## AlAs (F-43m), S on As's site at the Al core of the 30° Shockley partial, Burgers vector 1/6⟨112⟩, line along ⟨110⟩, glide plane (111), core structure: glide set, with its core atoms paired along the line, one defect per 16.1 Å of line
HSE06 on r2SCAN geometries results
remark: the same calculation in r2SCAN missed its lab check in Si; includes the potential of a charged line, which depends on the cell
Eb to the dislocation (q = +1, Eb > 0 attractive): 0.54 eV

## GaAs (F-43m), vacant As site at the As-core Lomer edge dislocation, Burgers vector 1/2⟨110⟩, line along ⟨110⟩, glide plane (001), core structure: 5/7 ring, one defect per 16.0 Å of line
DFT (r2SCAN) results
remark: this method missed its lab check in Si; the crystal between the cell's cores is strongly sheared
Eb to the dislocation (q = 0, Eb > 0 attractive): 1.63 eV

## ZnO (P6_3mc), Cd_Zn at the perfect basal screw dislocation, Burgers vector 1/3⟨11-20⟩, line along ⟨11-20⟩, core structure: shuffle set, in the middle of a six-membered ring, one defect per 12.9 Å of line
DFT (r2SCAN) results
remark: this method missed its lab check in Si
segregation energy to the dislocation with EF at VBM + 0.01 eV, sign chosen so that positive means attraction: 0.53 eV
segregation energy to the dislocation with EF at VBM + 1.19 eV, sign chosen so that positive means attraction: 0.53 eV

## InP (F-43m), C_P at the P core of the 90° Shockley partial dislocation, Burgers vector 1/6⟨112⟩, line along ⟨110⟩, glide plane (111), core structure: glide set, with the double-period reconstruction, one defect per 16.7 Å of line
dielectric-dependent r2SCAN hybrid on r2SCAN geometries results
remark: the same calculation in r2SCAN missed its lab check in Si; includes the potential of a charged line, which depends on the cell
Eb to the dislocation (q = -1, Eb > 0 attractive): 0.62 eV

## Si (Fd-3m), Fe_i at the Frank partial (vacancy type), Burgers vector 1/3⟨111⟩, line along ⟨110⟩, fault plane (111), core structure: 5/7 ring, with every atom fourfold, one defect per 15.4 Å of line
HSE06 on r2SCAN geometries results
remark: the same calculation in r2SCAN missed its lab check
segregation energy to the dislocation with EF at VBM + 0.17 eV, sign chosen so that positive means attraction: 0.43 eV
segregation energy to the dislocation with EF at VBM + 0.92 eV, sign chosen so that positive means attraction: 0.60 eV

## SiC (P6_3mc), substitutional Mg on the Si site at the Si-core 90° Shockley partial in the basal plane, 4H polytype, Burgers vector 1/3⟨1-100⟩, line along ⟨11-20⟩, glide plane (0001), core structure: glide set, with the double-period reconstruction, one defect per 12.3 Å of line
HSE06 on r2SCAN geometries results
remark: the same calculation in r2SCAN missed its lab check in Si
defect–dislocation binding energy at midgap EF, q = 0 at the core and q = -2 in the bulk, positive for attraction: 1.78 eV
Eb to the dislocation (q = +1, Eb > 0 attractive): 3.68 eV
Eb to the dislocation (q = 0, Eb > 0 attractive): 3.09 eV
Eb to the dislocation (q = -2, Eb > 0 attractive): 1.26 eV

## GaN (P6_3mc), Ga-site Na at an a-type TED, Burgers vector 1/3⟨11-20⟩, line along [0001], glide plane (1-100), core structure: 8 ring, one defect per 10.4 Å of line
DFT (r2SCAN) results
remark: this method missed its lab check in Si; the clean core has a lower form, which was corrected for; the core shifts or is rebuilt, so it depends on the defects' spacing
defect–dislocation binding energy at midgap EF, q = -1 at the core and q = -2 in the bulk, positive for attraction: 2.53 eV
Eb to the dislocation (q = 0, Eb > 0 attractive): 3.15 eV
Eb to the dislocation (q = -1, Eb > 0 attractive): 2.89 eV
Eb to the dislocation (q = -2, Eb > 0 attractive): 2.37 eV

## Au (Fm-3m), Au-site Ag impurity at the 60° dislocation (b = 1/2⟨110⟩), b = 1/2⟨110⟩, ξ ∥ ⟨110⟩, (111) glide plane, defect repeated periodically every 8.7 Å along the line
DFT (PBEsol) results
remark: the same calculation in r2SCAN missed its lab check in other metals; only the best place tried, as it's hardly bound or is repelled
binding energy to the dislocation (positive = attractive): 0.01 eV

## BAs (F-43m), gold on the boron sublattice at the As-core 90° Shockley partial dislocation, Burgers vector 1/6⟨112⟩, line along ⟨110⟩, glide plane (111), core structure: glide set, with the double-period reconstruction, one defect per 13.5 Å of line
DFT (r2SCAN) results
remark: this method missed its lab check in Si; the core shifts or is rebuilt, so it depends on the defects' spacing; the clean dislocation would itself be charged; includes the potential of a charged line, which depends on the cell
dislocation binding energy (positive = attractive), EF at 46% of the gap above the VBM, charge -2 at the core and -1 in the bulk: 3.55 eV

## GaSb (F-43m), Ga vacancy at the Ga-core 90° Shockley partial, Burgers vector 1/6⟨112⟩, line along ⟨110⟩, glide plane (111), core structure: glide set, with the double-period reconstruction, one defect per 17.3 Å of line
DFT (r2SCAN) results
remark: this method missed its lab check in Si; includes the potential of a charged line, which depends on the cell
defect–dislocation binding energy at midgap EF, q = +1 at the core and q = -3 in the bulk, positive for attraction: 0.97 eV
Eb to the dislocation (q = -1, Eb > 0 attractive): 0.90 eV

## Ag (Fm-3m), substitutional Al on the Ag site at the 1/2⟨110⟩ edge dislocation, b = 1/2⟨110⟩, ξ ∥ ⟨112⟩, (111) glide plane, defect repeated periodically every 9.9 Å along the line
DFT (PBEsol) results
remark: the same calculation in r2SCAN missed its lab check
binding energy to the dislocation (positive = attractive): 0.11 eV

## AlN (P63mc), interstitial Mg at the threading mixed (a+c) dislocation, Burgers vector 1/3⟨11-23⟩, line along [0001], glide plane (1-100), lowest core structure found, one defect per 10.0 Å of line
dielectric-dependent r2SCAN hybrid on r2SCAN geometries results
remark: the same calculation in r2SCAN missed its lab check in Si; the core shifts or is rebuilt, so it depends on the defects' spacing; may not be converged with the cell's size
defect–dislocation binding energy at midgap EF, q = 0 at the core and q = +2 in the bulk, positive for attraction: 5.75 eV